First-principles data

Calculations on dissociative electron ionisation of an isolated Cr(CO)4(OH2) molecule into Cr(CO)3(OH2)⁺, neutral CO and 2 outgoing electrons with B2GP-PLYP-D3(BJ)//ωB97X-D3(BJ) (remark: not checked against measurements; a ground state's spin is unsure) yield a 0 K thermochemical threshold energy of 8.94 eV.

With B2GP-PLYP-D3(BJ)//ωB97X-D3(BJ), we obtain for the gas-phase dissociative electron attachment e⁻ + Co(CO)(NO)(NMe3) → Co(CO)(NO)⁻ + NMe3 (remark: not checked against measurements) a 0 K thermochemical threshold energy of -0.50 eV.

With ωB97M-V//ωB97X-D3(BJ), we obtain for the gas-phase dissociative ionization e⁻ + W(O)Et4 → WEt4⁺ (rearranged) + O + 2 e⁻ (remark: not checked against measurements) a 0 K thermochemical threshold energy of 12.45 eV.

With B2GP-PLYP-D3(BJ)//ωB97X-D3(BJ), we obtain for the gas-phase dissociative ionization e⁻ + Cr(CO)4(NMe3) → Cr(CO)4⁺ + NMe3 + 2 e⁻ (remark: not checked against measurements; a ground state's spin is unsure) a 0 K thermochemical threshold energy of 9.74 eV.

Calculations on the gas-phase dissociative ionization e⁻ + Te(OiPr)2 → Te(OiPr) + OiPr⁺ (rearranged) + 2 e⁻ with PBE0-D3(BJ)//ωB97X-D3(BJ) (remark: not checked against measurements) yield a 0 K thermochemical threshold energy of 7.97 eV.

Calculations on the gas-phase ion-pair formation e⁻ + AlCl2(NMe2) → AlCl2⁻ + NMe2⁺ (rearranged) + e⁻ with CCSD(T)//ωB97X-D3(BJ) (remark: not checked against measurements) yield a 0 K thermochemical threshold energy of 7.46 eV.

With B2GP-PLYP-D3(BJ)//ωB97X-D3(BJ), we obtain for the gas-phase dissociative ionization e⁻ + TiCl3(Me-amd) → TiCl2(Me-amd)⁺ + Cl + 2 e⁻ (Me-amd: N,N'-dimethylacetamidinato) (remark: not checked against measurements) a 0 K thermochemical threshold energy of 10.15 eV.

With CCSD(T)//ωB97X-D3(BJ), we obtain for the reaction OsOCl4(g) + e⁻ → OsCl4⁺(g) + O(g) + 2e⁻ (remark: not checked against measurements; some of this molecule's thresholds have a large triples correction) a 0 K thermochemical threshold energy of 13.85 eV.

With CCSD(T)//ωB97X-D3(BJ), we obtain for the gas-phase dissociative electron attachment e⁻ + MoCpMe(CO) → MoCp(CO) + CH3⁻ (remark: not checked against measurements; some of this molecule's thresholds have a large triples correction; a ground state's spin is unsure) a 0 K thermochemical threshold energy of 2.35 eV.

Calculations on the gas-phase dissociative ionization e⁻ + Sc(allyl)3 → Sc(allyl)2⁺ + allyl + 2 e⁻ with ωB97M-V//ωB97X-D3(BJ) (remark: not checked against measurements) yield a 0 K thermochemical threshold energy of 8.23 eV.

Calculations on the gas-phase dissociative electron attachment e⁻ + Hf(NMe2)3(SMe) → Hf(NMe2)3 + SMe⁻ with ωB97M-V//ωB97X-D3(BJ) (remark: not checked against measurements) yield a 0 K thermochemical threshold energy of 2.34 eV.

With CCSD(T)//ωB97X-D3(BJ), we obtain for the gas-phase dissociative electron attachment e⁻ + GaMe(OSiMe3) → GaMe + OSiMe3⁻ (remark: not checked against measurements) a 0 K thermochemical threshold energy of 0.13 eV.

With CCSD(T)//ωB97X-D3(BJ), we obtain for the gas-phase dissociative electron attachment e⁻ + V(NtBu)H3 → VH3⁻ + NtBu (remark: not checked against measurements; some of this molecule's thresholds have a large triples correction) a 0 K thermochemical threshold energy of 3.49 eV.

With B2GP-PLYP-D3(BJ)//ωB97X-D3(BJ), we obtain for the gas-phase dissociative electron attachment e⁻ + Pt(CO)2(NMe3) → Pt(CO)2⁻ + NMe3 (remark: not checked against measurements) a 0 K thermochemical threshold energy of -0.11 eV.

Calculations on the gas-phase dissociative ionization e⁻ + S(OtBu)2 → S(OtBu)⁺ (as loosely held pieces) + OtBu + 2 e⁻ with r2SCAN-D4//ωB97X-D3(BJ) (remark: not checked against measurements) yield a 0 K thermochemical threshold energy of 10.21 eV.

Calculations on the gas-phase dissociative electron attachment e⁻ + MoFCl5 → MoCl5 + F⁻ with CCSD(T)//ωB97X-D3(BJ) (remark: not checked against measurements; some of this molecule's thresholds have a large triples correction) yield a 0 K thermochemical threshold energy of -0.54 eV.

Calculations on the gas-phase ion-pair formation e⁻ + MnCp(CO)(NCMe) → MnCp(CO)⁻ + MeCN⁺ + e⁻ (NCMe: acetonitrile) with B2GP-PLYP-D3(BJ)//ωB97X-D3(BJ) (remark: not checked against measurements; a ground state's spin is unsure; spin-contaminated) yield a 0 K thermochemical threshold energy of 12.21 eV.

With r2SCAN-D4//ωB97X-D3(BJ), we obtain for the gas-phase dissociative electron attachment e⁻ + WCl5(NEt2) → WCl5⁻ + NEt2 (remark: not checked against measurements) a 0 K thermochemical threshold energy of -0.93 eV.

Calculations on the gas-phase ion-pair formation e⁻ + BMe2(OCH2CF3) → BMe2⁺ + OCH2CF3⁻ + e⁻ with CCSD(T)//ωB97X-D3(BJ) (remark: not checked against measurements) yield a 0 K thermochemical threshold energy of 9.52 eV.

With CCSD(T)//ωB97X-D3(BJ), we obtain for the gas-phase dissociative ionization e⁻ + InH(NMe2)2 → InH(NMe2) + NMe2⁺ (rearranged) + 2 e⁻ (remark: not checked against measurements) a 0 K thermochemical threshold energy of 8.32 eV.

Calculations on the gas-phase dissociative ionization e⁻ + SeMe(OSiMe3) → SeMe + OSiMe3⁺ (rearranged) + 2 e⁻ with PBE0-D3(BJ)//ωB97X-D3(BJ) (remark: not checked against measurements) yield a 0 K thermochemical threshold energy of 8.73 eV.

Calculations on the gas-phase dissociative electron attachment e⁻ + TiCl3(Me-amd) → TiCl2(Me-amd)⁻ + Cl (Me-amd: N,N'-dimethylacetamidinato) with B2GP-PLYP-D3(BJ)//ωB97X-D3(BJ) (remark: not checked against measurements) yield a 0 K thermochemical threshold energy of 2.90 eV.

With ωB97M-V//ωB97X-D3(BJ), we obtain for the gas-phase dissociative ionization e⁻ + Y(SMe)3 → Y(SMe)2 + SMe⁺ (rearranged) + 2 e⁻ (remark: not checked against measurements) a 0 K thermochemical threshold energy of 11.73 eV.

Calculations on the gas-phase dissociative electron attachment e⁻ + Sn(dmae)2 → Sn(dmae) + dmae⁻ (dmae: 2-dimethylaminoethoxo) with ωB97M-V//ωB97X-D3(BJ) (remark: not checked against measurements) yield a 0 K thermochemical threshold energy of 2.33 eV.

With CCSD(T)//ωB97X-D3(BJ), we obtain for dissociative ionization of gaseous NbF4(NCO) into NbF3(NCO) + F⁺ + 2 e⁻ by electron impact (remark: not checked against measurements) a 0 K thermochemical threshold energy of 22.55 eV.

Calculations on the gas-phase dissociative ionization e⁻ + NbPhF4 → NbPhF3⁺ + F + 2 e⁻ with B2GP-PLYP-D3(BJ)//ωB97X-D3(BJ) (remark: not checked against measurements) yield a 0 K thermochemical threshold energy of 12.38 eV.